DFT results

CH₃CH₂I adsorbed on Ir(111) with an Cl precoverage of 7.8 nm⁻², 1.03 nm² of surface per periodic cell by rev-vdW-DF2 (remark: the search may have missed a lower arrangement of the layer) → q_Bader(ads) 0.39 e, ΔΦ_ads -0.90 eV, ω_max of the adsorbate (harmonic) 3078 1/cm
amorphous Y2O3, reaction Y-O + NH3 → Y-NH2 + H-O of one molecule with one Y-O bond, at one 2.33 Å bond picked for a low product, with the attacked Y bonded to 7 O, and the leaving O to 4 Y at angles of 103°, 132° and 139° to the bond, in the product by r2SCAN+rVV10 (remark: a learned potential made the glass; other bonds change too) → net Bader charge of the yttrium atom under attack 2.22 e, leaving O Bader charge -1.43 e, net Bader charge on the reacting molecule's N -1.52 e, Bader charge on the transferred H atom 0.62 e
GaP(110) (clean surface), reaction Te(C2H5)2(g) → TeC2H5* + C2H5* (dissociative adsorption; TeC2H5 goes to the Ga atom and C2H5 to the P atom) at two bonded surface atoms (bare Ga and bare P), calculated in a cell of 1.25 square nanometers by r2SCAN+rVV10 → surface-normal dipole of the simulation cell at the TS minus that of the surface before reaction (positive outwards) 0.62 e Å, change in the outward cell dipole on forming the adsorbed products, relative to the surface before the step 0.19 e Å
first-order saddle point on the gas-phase ligand-exchange pathway from NbH₂F₃ + AlH₃ to NbH₃F₂ + AlH₂F, along the singlet reaction coordinate by ωB97X-D3(BJ) → length of the breaking Nb–F bond 1.93 angstrom, MBO of the breaking Nb–F bond 0.73, length of the breaking Al–H bond 1.73 angstrom, MBO of the breaking Al–H bond 0.43, length of the developing niobium–hydrogen bond 1.90 angstrom, Mayer bond order of the forming Nb-H bond 0.51
a-Ga-Zn-O (cation ratio Ga:Zn = 1:5), O atom (bonded to 2 Ga and 1 Zn; 2.54 Å from the defect) at an O vacancy holding one H (charge -1; as H on metal; the missing O was bonded to 1 Ga and 3 Zn; nearest metals Ga at 1.6 Å, Zn at 1.8 Å, Zn at 2.1 Å, Zn at 2.7 Å and Ga at 3.2 Å) by HSE06 on r2SCAN geometries (remark: such values missed their lab check; a learned potential made the glass; metals trap two of the electrons, and in HSE06 such forms are almost never as stable as charge +1) → C_Q (e²qQ/h) of ¹⁷O 4.81 MHz
a bilayer of boron phosphide on MoSSe (Se-Mo-S from the bottom) in AbA Cb stacking, sites lettered from the bottom, anions in capitals, strained to a common lattice by rev-vdW-DF2 (remark: not checked against measurements) → VBM energy with the top-side vacuum level set to zero -5.385 eV, CBM energy referenced to the top-surface vacuum level -4.421 eV
a free-standing (100) film of 6 cation layers cut from antipolar orthorhombic (Pbca) Hf0.5Zr0.5O2, indexed on a 10.0 × 5.2 × 5.1 Å cell, Hf and Zr in alternate planes, with 2 NH3 taken up on each face per 27 Å² cell by HSE06 on r2SCAN+rVV10 geometries (remark: not checked against measurements; the bare film is only metastable) → mean NH₃ uptake energy per molecule, relative to the adsorbate-free film (negative if downhill) -1.022 eV
Ni(CH3CH(CH3)NC(CH3)NC(CH3)CH3)(iPr-amd) adsorbed on Al-terminated Ni2Al3(10-11), iPr-amd: N,N'-diisopropylacetamidinate by rev-vdW-DF2 (remark: some starts fell apart, so it may be short-lived) → q_Bader(ads) -3.73 e, adsorption-induced work function change at a coverage of one adsorbate per 1.93 nm² -0.87 eV, ω_max of the adsorbate (harmonic) 3078 1/cm
alpha-Al₂O₃, bismuth substitutional on aluminum, net charge +2 e by PBEsol (partly with r2SCAN force constants) + T-matrix (remark: not checked against measurements; the defect's scattering is probably a little low; a charged defect's resonance can depend on the cell's size) → frequency of the lowest phonon-scattering resonance, sharp or broad, determined from scattering phase shifts 3.3 THz
amorphous phase of In-Ga-Zn-O with 1:4:1 cation stoichiometry, O atom (neighbours Ga at 1.81 Å (which has 4 O), Ga at 1.92 Å (6 O), Ga at 1.94 Å (5 O)), defect-free, melt-quenched sample 4, broadened by 1 eV, energy scale aligned to the experimental peak of ZnO by r2SCAN with a full core hole (remark: not checked against measurements; a learned potential made the glass) → cross section at the 1st of 3 maxima in the O K-edge NEXAFS spectrum 1.49 Mb, oxygen K-edge photoabsorption cross section at peak 2 of 3 0.70 Mb, oxygen K-edge X-ray absorption cross section at peak 3 of 3 0.67 Mb
oxygen vacancy near the interface between HfO₂ and Ga-terminated GaAs(001), 4.4 Å into the amorphous HfO2 from interface 2, the lower cation-terminated (001) face of GaAs against HfO2, at a site bonded to 3 Hf by HSE (remark: one site in one model; this method missed its lab check) → 177Hf isotropic hyperfine interaction at the main spin-bearing atom, charge state +1 149.9 MHz
In–P bond oxidation in In(OH)₂(H₂O)-PH₂ (InP cluster model) by aqueous H₂O₂, 6 extra explicit H2O, [etchant] = 1 M, multistep oxidation pathway by PBE0-D3(BJ)/SMD//B3LYP-D4 (remark: this method missed its lab check; includes the metal's uptake of water; the metal may hold too few waters) → ΔG(separated reactants → reactant complex) at 25 °C -26.1 kJ mol⁻¹, G(TS1) − ΣG(isolated reactants) at 25 °C (In–O bond formation and 2 H transfers) 11.2 kJ mol⁻¹, Gibbs free energy of the intermediate (bond intact, new non-water ligand on the metal) relative to the separated reactants at 25 °C -7.7 kJ mol⁻¹, relative Gibbs energy of TS2 at 25 °C (forming P–O, breaking In–P and O–O, separated reactants = 0) 84.2 kJ mol⁻¹, G(product complex) − G(separated reactants) at 25 °C -320.0 kJ mol⁻¹
alpha-quartz SiO₂ in P3₂21, interstitial fluorine atom complexed with a nitrogen substitutional on oxygen, net magnetization 1 μB (q = -1), 0 μB (q = -2) by HISS (remark: it has rearranged away from the named sites; the pair isn't bound at some charges; this method missed its lab check) → (2-/-) CTL above the VBM 5.54 eV, (2-/-) CTL below the CBM 3.43 eV
bare monoclinic ZrO2(001), ordered monolayer of C6H6O (R-OH → RO* + H*, R = phenyl, H* on a surface anion), 3.73 molecules per nm², 1 per cell by optB88-vdW on rev-vdW-DF2 geometries (remark: not checked against measurements; the surface may rebuild to a lower form) → monolayer formation energy per molecule from the uncoated substrate and the vapor (negative values favorable) -2.24 eV
CHF3 adsorbed on bare Al(111), coverage 0.91 per nm², intact by r2SCAN+rVV10 → surface deformation energy 0.00 eV, distortion energy of the adsorbate, E_dist,ads 0.00 eV, interaction energy of the strained adsorbate and surface in the distortion/interaction analysis -0.17 eV, nonlocal vdW term of the adsorption energy -0.11 eV, ΔZPE of adsorption 0.00 eV, ω_max of the adsorbate (harmonic) 3080 1/cm
a-In-Ga-O (cation ratio In:Ga = 1:1), O atom (bonded to 4 In; 3.23 Å from the defect) at an O vacancy with one H 2.1 Å away (charge -1; as H on metal; the missing O was bonded to 2 In and 1 Ga; the metals nearest to the vacant site are Ga at 1.6 Å, In at 2.0 Å, In at 2.2 Å, In at 3.7 Å and Ga at 3.7 Å) by LAK on r2SCAN geometries (remark: such values missed their lab check; a learned potential made the glass; it may ionize in a larger cell; metals trap two of the electrons, and in HSE06 such forms are almost never as stable as charge +1) → C_Q (e²qQ/h) of ¹⁷O -1.61 MHz
amorphous In-Ga-Zn oxide (In:Ga:Zn = 2:3:1), Zn atom (neighbours O at 1.96, 1.99, 2.04 and 2.07 Å; nearest metal Ga at 2.62 Å; 3.15 Å from the defect) at an O vacancy holding one H (charge 0; as H on metal; the missing O was bonded to 3 In; nearest metals In at 2.0 Å, In at 2.1 Å, Ga at 2.4 Å, In at 2.6 Å and Ga at 3.1 Å) by HSE06 on r2SCAN geometries (remark: not checked against measurements; a learned potential made the glass; it may ionize in a larger cell; the isotropic part lacks core polarization; this form is never the stable one in HSE06) → isotropic HFCC of ⁶⁷Zn 59.2 MHz, principal ⁶⁷Zn hyperfine coupling constant of smallest magnitude 49.2 MHz, ⁶⁷Zn hyperfine principal value (intermediate in magnitude) 55.1 MHz, ⁶⁷Zn hyperfine coupling A_zz (largest-magnitude principal value) 73.4 MHz
Si-Ge bond oxidation by H₂O₂ + HF in water (SiGe, cluster model SiH(GeH₃)(OH)-GeH₃), 3 additional explicit water molecules, 1 M preassociated etchant, stepwise oxidation by ωB97M-V/SMD//B3LYP-D4 (remark: this method missed its lab check; ωB97M-V's barriers for Ge and SiGe are far above those from measured etch rates) → electronic part (gas phase) of the Gibbs activation barrier at 25 °C 26.7 kJ mol⁻¹, implicit solvation contribution to the free energy barrier at 25 °C 11.0 kJ mol⁻¹, zero-point correction to the Gibbs free energy barrier at 25 °C -3.0 kJ mol⁻¹, thermal enthalpy part of the Gibbs energy barrier at 25 °C 2.7 kJ mol⁻¹, entropic component of the activation free energy (−TΔS, 25 °C) 48.9 kJ mol⁻¹
monoclinic HfO₂ in P2₁/c, oxygen vacancy complexed with a calcium substitutional on hafnium, 0 charge state, on the oxygen site with 3 hafnium neighbors between 2.04 and 2.14 Å by r²SCAN (remark: such values missed their lab check, which had only other elements; the frozen core may make Hf's shifts 10 to 20% too large) → initial-state ΔBE(Hf 4f) vs. defect-free crystal (single atom at r = 2.8 Å from defect center) -0.03 eV, initial-state ΔBE(Hf 4f) vs. defect-free crystal (single atom at r = 3.2 Å from defect center) 0.25 eV, initial-state ΔBE(Hf 4f) vs. defect-free crystal (single atom at r = 3.7 Å from defect center) -0.16 eV
amorphous Ga-Zn oxide (Ga:Zn = 2:1), O atom (neighbours Ga at 1.86 Å (which has 4 O), Ga at 1.90 Å (5 O), Ga at 2.04 Å (5 O); 3.81 Å from the defect) at an O vacancy (charge 0; the missing O was bonded to 3 Ga; nearest metals Ga at 1.4 Å, Ga at 1.6 Å, Ga at 2.3 Å, Zn at 3.2 Å and Ga at 3.3 Å), 1 eV broadening, energy scale calibrated to ZnO's measured peak by r2SCAN with half a core hole (remark: such values missed their lab check; a learned potential made the glass) → O K-edge absorption onset at a cross section of 0.25 Mb 532.48 eV, O K-edge XAS centroid (528–548 eV) 539.15 eV, E_peak (O K-edge XAS, peak 1 of 4) 535.2 eV, energy of the 2nd of 4 maxima in the oxygen K-edge X-ray absorption spectrum 537.0 eV, energy of the 3rd of 4 peaks in the O K-edge XAS spectrum 541.1 eV, 4th peak energy in O K-XANES (of 4 peaks) 545.3 eV
ZnGaInO₄ in P2/m, gallium vacancy complexed with an aluminum substitutional on gallium, no cation disorder, net spin moment 1 μB in charge state -2 and 0 μB in charge state -3, charge state -3 being a metastable configuration by HSE (remark: the carrier changes its orbital on the way; such barriers missed their lab check, and real ones can be far lower) → classical electron capture barrier at charge -2 from the configuration coordinate diagram 0.00 eV, Marcus barrier for electron capture in charge state -2 0.01 eV, Marcus activation energy for hole capture by the defect in charge state -3 0.09 eV
clean GaN(101̄0) slab, O atom (bonded to C; O-C 1.14 Å; one of 2 alike) of intact adsorbed W(CO)6, θ = 1.01 nm⁻² by HSE06 ΔSCF on r2SCAN+rVV10 geometries (remark: its lab check passed, but had no case like this; at best metastable, as a reacted form is lower; less sure, as electrons probably drifted into a level that the hole pulls down) → E_B(O 1s) (adsorbate-free surface E_vac = 0, calibrated to one experimental line) 539.35 eV
Ga in place of one Ni atom in the top plane of the ferromagnetic Ni(100) surface by rev-vdW-DF2 (remark: this method missed its lab check on pure metals) → E_f(Ga_Ni) vs. GaH₃(g) − 3/2 H₂(g) and FM solid Ni -3.11 eV, energy change on moving the impurity to this site from an equivalent site 5.2 Å below the surface -0.58 eV
a-In-Zn-O (cation ratio In:Zn = 1:1), In atom (with a share of the trapped electrons; neighbours O at 2.08, 2.09 and 2.10 Å; nearest metal Zn at 2.60 Å; 1.22 Å from the defect) at an O vacancy (charge 0; the missing O was bonded to 1 In and 2 Zn; nearest metals In at 1.2 Å, Zn at 1.8 Å, Zn at 1.8 Å, In at 3.4 Å and Zn at 3.5 Å) by r²SCAN (remark: such values missed their lab check, which had only other elements; a learned potential made the glass) → ¹¹⁵In quadrupole coupling C_Q (eQV_zz/h) 88 MHz, electric field gradient asymmetry parameter 0.45